Computed values

non-SCC DFTB+LJ (tight binding) predicts that BN (space group Fm-3m) (remark: doubtful: it includes the strain energy of another functional's geometry) has an energy difference ΔE with respect to the P63/mmc phase of 2879 meV per atom.